{"formula": "reaction Rh(cod)(Cp)* → Rh(cyclo[CH2CH2CHCHCH2CHCHCH])(Cp)* + H* on Rh(211) precovered with 7.9 O per nm²", "case": "1.78 nm² cell, cod: 1,5-cyclooctadiene", "xc": "RPBE//rev-vdW-DF2", "remark": "the surface itself rearranges; the layer rearranges into a higher form than its reference, and a lower one may exist; an adsorbate's ring lies on the surface, and has nearly left its metal; the barrier may be too high, as the path starts above the reactants' lowest state; the reactant is unbound in this method, so this means little", "forward barrier E_a,fwd, referenced to the adsorbed reactant [eV]": 0.87}
{"formula": "elementary reaction Ni(CH3N(CH2)CH2CH2N(CH3)CH3)Cl2* → NiCl2* + CH3N(CH2)CH2CH2N(CH3)CH3* on the Al termination of NiAl(100)", "xc": "RPBE//rev-vdW-DF2", "forward barrier E_a,fwd, referenced to the adsorbed reactant [eV]": 0.51}
{"formula": "O2* → 2O* step on Ir(111) precovered with N,N'-dimethylacetamidinate (Me-amd) at 2.5 per nm²", "case": "1.61 nm² cell, Me-amd: N,N'-dimethylacetamidinate", "xc": "optB88-vdW//rev-vdW-DF2", "remark": "the same calculation in rev-vdW-DF2 missed its lab check on clean surfaces' barriers; an adsorbed state may be short-lived", "forward barrier E_a,fwd, referenced to the adsorbed reactant [eV]": 0.03}
{"formula": "loss of one O atom from adsorbed CH3NC(CH3)NCH2O to the Cu(111) surface, leaving CH3NC(CH3)NCH2* and O*", "xc": "rev-vdW-DF2", "remark": "this method missed its lab check", "forward barrier E_a,fwd, referenced to the adsorbed reactant [eV]": 0.98}